| Formula | System | Method | Remark | Hole Drude effective mass [m_e] | Unscreened plasma energy ħω_p [eV] |
|---|---|---|---|---|---|
| Cd-substituted AlAs (F-43m, 3.12% Cd occupancy on the Al site, 6.8×10²⁰ cm⁻³) | periodic array of neutral dopants, at the undoped r2SCAN lattice, no spin-orbit coupling | TASK on r2SCAN geometries | the same calculation in HSE06 missed its lab check; the mass is rough, as the band is strongly mixed | 0.582 | 1.27 |
| Mg-substituted AlAs (F-43m, 1.56% Mg occupancy on the Al site, 3.4×10²⁰ cm⁻³) | periodic array of neutral dopants, at the undoped r2SCAN lattice, no spin-orbit coupling | DFT (r2SCAN) | the same calculation in HSE06 missed its lab check | 0.595 | 0.889 |
| C-substituted BAs (F-43m, 1.56% C occupancy on the As site, 5.7×10²⁰ cm⁻³) | periodic array of neutral dopants, at the undoped r2SCAN lattice, no spin-orbit coupling | DFT (r2SCAN) | the same calculation in HSE06 missed its lab check | 0.331 | 1.54 |
| γ-InSe (R3m) with As on 6.25% of the Se sites (1.1×10²¹ cm⁻³) | bulk layered crystal, periodic array of neutral dopants, site beside 3 In (in its layer's lower half, along z), at the undoped r2SCAN+rVV10 lattice, site symmetry 3m, no spin-orbit coupling | TASK on r2SCAN+rVV10 geometries | the same calculation in HSE06 missed its lab check; another form is close in energy, and other methods may prefer it; the mass is rough, as the band is strongly mixed | 0.696 | 1.45 |
| GaAs:Sn (F-43m, [Sn] = 1.4×10²¹ cm⁻³, 6.25% of the As sublattice) | periodic array of neutral dopants, at the undoped r2SCAN lattice, no spin-orbit coupling | TASK on r2SCAN geometries | the same calculation in HSE06 missed its lab check; the mass is rough, as the band is strongly mixed | 0.415 | 2.14 |
| AlP:C (F-43m, [C] = 1.5×10²¹ cm⁻³, 6.25% of the P sublattice) | periodic array of neutral dopants, at the undoped r2SCAN lattice, no spin-orbit coupling | TASK on r2SCAN geometries | the same calculation in HSE06 missed its lab check | 0.665 | 1.78 |
| Be-substituted AlAs (F-43m, 1.56% Be occupancy on the Al site, 3.4×10²⁰ cm⁻³) | periodic array of neutral dopants, at the undoped r2SCAN lattice, no spin-orbit coupling | TASK on r2SCAN geometries | the same calculation in HSE06 missed its lab check | 0.553 | 0.923 |
| Zn-substituted SiGe (F-43m, 3.12% Zn occupancy on the Si site, 7.3×10²⁰ cm⁻³) | ordered alloy, periodic array of neutral dopants, at the undoped r2SCAN lattice, no spin-orbit coupling | LAK on r2SCAN geometries | the same calculation in HSE06 missed its lab check; the band is ill-defined at some k-points; the mass is rough, as the band is strongly mixed | 0.388 | 2.28 |
| V-substituted SiGe (F-43m, 1.56% V occupancy on the Si site, 3.7×10²⁰ cm⁻³) | ordered alloy, periodic array of neutral dopants, at the undoped r2SCAN lattice, no spin-orbit coupling | LAK on r2SCAN geometries | the same calculation in HSE06 missed its lab check | 0.413 | 1.11 |
| 2H-MoS2 (space group P63/mmc) with Sb replacing 1% of the S atoms (3.7×10²⁰ cm⁻³) | bulk layered crystal, periodic array of neutral dopants, at the undoped r2SCAN+rVV10 lattice, no spin-orbit coupling | LAK on r2SCAN+rVV10 geometries | the same calculation in HSE06 missed its lab check | 0.843 | 0.777 |